Computed values

Formula, Case, Theory, Remark, ΔE_ads before reaction (negative if bound) [eV], E_rxn (separated products vs. separated reactants) [eV], "pre-desorption reaction energy, from separated reactants to adsorbed products [eV]", ΔE_des of the gaseous product [eV]
non-crystalline SiO2 with 4.1 surface OH per nm², "reaction O-H* + SiMe3(OEt) → O-SiMe3* + EtOH (first ligand exchange), A = 1.45 nm² per surface cell", ωB97M-V//r²SCAN+rVV10, not checked against measurements; one patch of a glass that a learned potential made, -1.04, -0.49, -1.16, 0.67